lutetium-doped wurtzite Al0.67Sc0.33N (16.7% of cation sites) (zero stress, one Al24Sc16Lu8N48 special quasirandom structure (SQS)) was studied in GGA-PBEsol, where its static dielectric tensor component ε_11 = ε_22 at constant strain (3 ∥ c) equals 10.72 and its ε_∥(0) for E ∥ c at fixed strain equals 17.15.